Task: estimate the r²SCAN result for a neutral missing gallium atom in tetragonal intermetallic Sc2NiGa (space group P4/mmm, #123) (supercell size: 32 atoms, reference: pure elements).
Answer: formation enthalpy 1.71 eV

Task: estimate the r²SCAN+rVV10 result for a neutral F interstitial in Cs2CoS2F (space group P-3m1) (24-atom cell, from the pure elements).
Answer: formation enthalpy -2.23 eV